Calculated properties

## MoO4Zn [C2/c]
r2SCAN+rVV10 results
exfoliation energy normalised by in-plane area: 26.3 meV/Å^2
energy of exfoliation: 50 meV atom⁻¹
exfoliation energy relative to a lower-energy bulk stacking: 27.7 meV/Å^2
IE (monolayer): 7.97 eV

## hexagonal InMnO3 [P6_3cm], neutral missing Mn atom, manganese-rich environment
r2SCAN+U results
E_f: 6.77 eV

## MnSc2O4 [Fd-3m], (100) surface, ending in half a plane of Mn over 2 O, from the bulk band edges
hybrid DFT (HSE06) results
EA: 1.01 eV

## EuKNaNbO5 [P4/nmm], (001) face, outermost layer a half layer of K, subsurface O, from the bulk band edges
DFT (r2SCAN) results
ionization energy: 4.00 eV

## In2Si2O7 [C2/m]
DFT (r2SCAN) results
energy above hull (E_hull): 0.0 meV atom⁻¹
cohesive energy (E_coh): 5.60 eV/atom
density: 5.01 g cm⁻³
measured: density = 5112 kg/m³, or 5.112 g/cm³

## CuF4Zn [C2/c], (101) face, outermost layer 2 F, subsurface CuZn, from the bulk band edges
DFT (r2SCAN) results
EA: 5.72 eV

## BaGeNiSn2 [I4mm], (101) face, outermost layer Sn, subsurface Ge
DFT (r2SCAN) results
work function: 4.55 eV

## Ca6SeTe5 [C2/m], (10-1) face, outermost layer Ca, subsurface Ca4Te5Se
r2SCAN+rVV10 results
surface energy: 0.47 J/m2

## BaLa2S5Zn [I4/mcm], (112) face, outermost layer a half layer of Zn2S2, subsurface S, from the bulk band edges
DFT (r2SCAN) results
ionization energy: 5.62 eV

## H3ILiN [Cmc2_1]
r2SCAN+rVV10 results
computed monolayer band gap: 4.53 eV
computed monolayer band gap with spin-orbit coupling: 4.23 eV

## AuSe2Sn3 [I4/mmm], (101) face, outermost layer a half layer of Sn, subsurface Se, Sn and Au
r2SCAN+rVV10 results
surface energy: 0.49 J/m2

## Br4NaPu [C2/m]
hybrid DFT (HSE06) results
computed monolayer band gap: 3.47 eV

## Hg0.629Cd0.371Te [F-43m], random alloy
r2SCAN+rVV10 results
mean first-shell distance R for Hg–Te pairs: 2.83 Å
mean first-shell distance R for Cd–Te pairs: 2.82 Å

## S3SeZn4 [P-43m], antisite Se on the Zn sublattice
DD-RSH-CAM results
(1-/2-) charge transition level above the VBM: 2.67 eV
(1-/2-) charge transition level below the CBM: 1.08 eV

## thoreaulite (O6SnTa2), antisite Sn on the Ta sublattice
hybrid DFT (HSE06) results
remark: further charges may be stable
(0/1-) charge transition level above the VBM: 0.35 eV
(0/1-) charge transition level below the CBM: 2.69 eV

## BaSe3 [P-42_1m], small electron polaron
r2SCAN+rVV10 results
trapping energy E_trap: 0.02 eV
energy level below the conduction band minimum: 0.72 eV
lattice distortion energy: 0.70 eV
hopping energy barrier E_hop: 0.02 eV